At the HSE06 on r²SCAN geometries level, a Zn atom (bonded to 4 O; 3.52 Å from the defect) at interstitial H (charge +1; as a hydroxyl; nearest metals Zn at 2.4 Å, Ga at 2.5 Å, In at 2.7 Å, In at 2.7 Å and In at 3.0 Å) in amorphous In-Ga-Zn oxide (In:Ga:Zn = 5:1:6) (remark: such values missed their lab check; a learned potential made the glass; includes a lasting rearrangement of the glass) shows a ⁶⁷Zn C_Q of 18.0 MHz.